First-principles data

4H-silicon carbide, defect pair of a Cl substitutional on C and a C monovacancy, energetically preferred configuration in each charge state by HSE (remark: not checked against measurements) -> V_rel (q = +2, EF = VBM) 7.8 Å^3, relaxation volume at charge +2, Fermi level at the bottom of the conduction band 8.5 Å^3, formation energy shift per percent of tensile biaxial (001) strain, q = +2, at EF = EV -254 meV/%, rate of change of the formation energy with uniaxial-stress tensile strain along [100], q = +2, Fermi energy at the valence band edge, lowest value over orientations -219 meV/%, max. dE_f/dε over orientations (uniaxial stress ∥ [100], tensile ε > 0, q = +2, EF = E_VBM) 22 meV/%
o-hafnium oxide (space group Pca2_1, #29), defect pair of a Ti substitutional on Hf and a Hf monovacancy, energetically preferred configuration in each charge state by HSE (remark: not checked against measurements) -> V_rel (q = -2, EF = VBM) 3.1 Å^3, relaxation volume at charge -2, Fermi level at the bottom of the conduction band 0.3 Å^3, formation energy shift per percent of tensile biaxial (001) strain, q = -2, at EF = EV 66 meV/%, slope of defect formation energy vs. tensile strain, uniaxial stress along [100], charge -2, Fermi level at the valence band edge 92 meV/%